Calculated properties

r²SCAN predicts that a Zn atom (neighbours O at 1.94, 1.99, 2.02 and 2.05 Å; nearest metal Ga at 3.07 Å; 3.26 Å from the defect) at an O vacancy (charge +1; the missing O was bonded to 2 In and 1 Ga; nearest metals In at 2.0 Å, Ga at 2.0 Å, In at 2.7 Å, Ga at 2.9 Å and Zn at 3.3 Å) in amorphous InGaZnO4 of low density (5.53 g/cm³) (remark: not checked against measurements; a learned potential made the glass; the isotropic part lacks core polarization; this form is never the stable one in HSE06) has an a$_{iso}$(⁶⁷Zn) of -6.4 MHz, a smallest-magnitude principal value of the ⁶⁷Zn hyperfine tensor of -6.0 MHz, an intermediate-magnitude principal component of the zinc-67 hyperfine interaction of -6.5 MHz and a zinc-67 principal hyperfine parameter A of largest magnitude of -6.8 MHz. LAK on r2SCAN geometries gives a Zn atom (neighbours O at 1.97, 1.98, 2.01 and 2.04 Å; H at 1.82 Å; nearest metal Zn at 2.82 Å; 1.82 Å from the defect) at interstitial H (charge 0; as H on metal; nearest metals Zn at 1.8 Å, Zn at 1.8 Å, Zn at 2.7 Å, Zn at 2.9 Å and Zn at 2.9 Å) in amorphous gallium-zinc oxide (1:5 Ga:Zn) (remark: a learned potential made the glass; the isotropic part lacks core polarization; this form is never the stable one in HSE06) an a$_{iso}$(⁶⁷Zn) of -45.4 MHz, a smallest-magnitude principal value of the ⁶⁷Zn hyperfine tensor of -30.9 MHz, an intermediate-magnitude principal component of the zinc-67 hyperfine interaction of -42.8 MHz and a zinc-67 principal hyperfine parameter A of largest magnitude of -62.6 MHz. LAK on r2SCAN geometries gives a Zn atom (neighbours O at 1.93, 1.95 and 1.96 Å; H at 1.68 Å; nearest metal Zn at 2.89 Å; 1.68 Å from the defect) at interstitial H (charge 0; as H on metal; nearest metals Zn at 1.7 Å, Zn at 1.9 Å, Ga at 2.9 Å, Zn at 3.6 Å and Ga at 3.7 Å) in amorphous gallium-zinc oxide (1:2 Ga:Zn) (remark: a learned potential made the glass; the structure isn't a minimum in HSE06; the isotropic part lacks core polarization; this form is never the stable one in HSE06) an a$_{iso}$(⁶⁷Zn) of -54.0 MHz, a smallest-magnitude principal value of the ⁶⁷Zn hyperfine tensor of -37.4 MHz, an intermediate-magnitude principal component of the zinc-67 hyperfine interaction of -49.0 MHz and a zinc-67 principal hyperfine parameter A of largest magnitude of -75.5 MHz. HSE06 on r2SCAN geometries predicts that a Zn atom (neighbours O at 1.95, 1.97, 1.98, 2.16 and 2.34 Å; nearest metal Ga at 2.88 Å; 4.8 Å from the defect) at an O vacancy (charge +1; the missing O was bonded to 1 In, 1 Ga and 1 Zn; nearest metals Ga at 2.1 Å, In at 2.1 Å, Zn at 2.5 Å, Zn at 3.2 Å and Ga at 3.4 Å) in amorphous In-Ga-Zn-O (In:Ga:Zn = 1:3:6) (remark: not checked against measurements; a learned potential made the glass; the isotropic part lacks core polarization; this form is never the stable one in HSE06) has an a$_{iso}$(⁶⁷Zn) of 16.3 MHz, a smallest-magnitude principal value of the ⁶⁷Zn hyperfine tensor of 15.9 MHz, an intermediate-magnitude principal component of the zinc-67 hyperfine interaction of 16.0 MHz and a zinc-67 principal hyperfine parameter A of largest magnitude of 17.1 MHz.